Calculated properties

1. Ge1 Ni1 Sr1 Zn2 (Cmcm): r2SCAN+rVV10 (remark: doubtful) near-Fermi-level density of states (DOS, window half-width ≈ 0.2 eV) 0.419 states/eV per atom
2. GeSbTe3 (P21/m): DFT-LDA (remark: doubtful) near-Fermi-level density of states (DOS, window half-width ≈ 0.2 eV) 0.545 states/eV per atom
3. Al1 Ga2 N2 P1 (Imm2): DFT (PBEsol) near-Fermi-level density of states (DOS, window half-width ≈ 0.2 eV) 0.058 states/eV per atom, G$_{H}$ 72.02 GPa, Young's modulus (Voigt–Reuss–Hill average) 184.5 GPa, Poisson's ratio (Voigt–Reuss–Hill average) 0.281, empirically estimated Vickers hardness 10.88 GPa, polycrystalline longitudinal sound velocity 7.215 km s⁻¹
4. Ba1 F6 W1 (Fm$\bar{3}$m), +2% strain along the [001] axis, no transverse cell relaxation: r2SCAN+rVV10 (remark: doubtful: the average over energy may be far from the value at the Fermi level itself, and can even change the other way) near-Fermi-level density of states (DOS, window half-width ≈ 0.2 eV) 1.968 states/eV per atom
5. Bi2 Hf1 S2 Zr1 (Imm2): DFT (PBEsol) near-Fermi-level density of states (DOS, window half-width ≈ 0.2 eV) 0.261 states/eV per atom
6. L12 TiPt$_{3}$, -2% [111] uniaxial strain: WC near-Fermi-level density of states (DOS, window half-width ≈ 0.2 eV) 0.445 states/eV per atom, average Fermi velocity 2.496 10⁵ m/s
7. MgTaAu2 (I4/mmm), on the lattice of MgTaIr2: DFT (PBEsol) near-Fermi-level density of states (DOS, window half-width ≈ 0.2 eV) 0.519 states/eV per atom, average Fermi velocity 5.251 10⁵ m/s, isotropically averaged Drude plasma energy 5.335 eV, bare in-plane plasma frequency ω$_{p}$,ab 5.633 eV, unscreened plasma frequency along c 4.680 eV, direction-averaged ρλ 10.19 10⁻¹⁶ Ω m²
8. Al2 Hf6 Pt1 (P$\bar{6}$2m), -1% isotropic strain within the (11$\bar{2}$0) plane: HISS near-Fermi-level density of states (DOS, window half-width ≈ 0.2 eV) 0.512 states/eV per atom, E$_{strain}$ 2.943 meV atom⁻¹, mean biaxial stress (tension positive) -2.458 GPa
9. Br2 I1 Sc1 (P6$_{3}$/mmc): WC near-Fermi-level density of states (DOS, window half-width ≈ 0.2 eV) 0.767 states/eV per atom
10. Cu1 In3 La4 (Pmm2), +1% strain along the [010] axis, no transverse cell relaxation: DFT (r2SCAN) near-Fermi-level density of states (DOS, window half-width ≈ 0.2 eV) 0.834 states/eV per atom, E$_{strain}$ 0.624 meV atom⁻¹, uniaxial stress σ (positive in tension) 0.671 GPa
11. Li1 O2 Sr1 (P4/mmm): AM05 near-Fermi-level density of states (DOS, window half-width ≈ 0.2 eV) 0.854 states/eV per atom, average Fermi velocity 2.373 10⁵ m/s, isotropically averaged Drude plasma energy 3.687 eV, bare in-plane plasma frequency ω$_{p}$,ab 4.487 eV, direction-averaged ρλ 10.78 10⁻¹⁶ Ω m², ρλ figure of merit for basal-plane transport 7.392 10⁻¹⁶ Ω m²
12. Ag2 La1 Li4 (I4/mmm): DFT (PBEsol) near-Fermi-level density of states (DOS, window half-width ≈ 0.2 eV) 0.618 states/eV per atom, elastic stiffness c11 36.21 GPa, elastic stiffness c12 45.16 GPa, elastic stiffness c13 22.66 GPa, elastic stiffness c33 84.59 GPa, elastic stiffness c44 11.59 GPa
13. Ag2 Al1 In1 Pt2 Ti2 (P$\bar{4}$m2): DFT (PBEsol) near-Fermi-level density of states (DOS, window half-width ≈ 0.2 eV) 0.478 states/eV per atom, G$_{H}$ 37.43 GPa, Young's modulus (Voigt–Reuss–Hill average) 104.2 GPa, elastic stiffness c11 237.8 GPa, elastic stiffness c12 88.33 GPa, elastic stiffness c13 153.4 GPa
14. As1 Co1 La1 (I4$_{1}$md): SCAN+rVV10 near-Fermi-level density of states (DOS, window half-width ≈ 0.2 eV) 0.076 states/eV per atom, electron spin polarization in an energy window around E$_{F}$ 25.72 %, maximum atom-resolved spin moment 1.501 μ_B
15. Ag1 Al1 F6 Rb1 (C2): DFT-LDA near-Fermi-level density of states (DOS, window half-width ≈ 0.2 eV) 0.897 states/eV per atom
16. PdAg5 (Cmmm), +2.4% biaxial strain in the (100) plane: optB88-vdW near-Fermi-level density of states (DOS, window half-width ≈ 0.2 eV) 0.272 states/eV per atom